tetragonal LiPa₃O₈ (I4/mmm), (112) surface | r2SCAN | VBM depth below vacuum: 6.97 eV
orthorhombic In₂SiSe₄ (I222), (010) surface | r2SCAN+rVV10 | VBM depth below vacuum: 5.59 eV
Cu3AsS4 (Pmn21), (110) surface | r2SCAN | VBM depth below vacuum: 4.98 eV
Li10Mg3Zn7N10 (C222), (510) surface | r2SCAN | VBM depth below vacuum: 3.89 eV